F_O defect in melt-quenched amorphous InGaZnO4 (quench rate: 3 K/ps), at an O site originally bonded to In at 2.06 Å, In at 2.09 Å, In at 2.10 Å
functional: HISS
remark: a learned potential made the glass; not checked against measurements; one site in one model
(1+/1-) level's depth below the conduction band minimum: -0.05 eV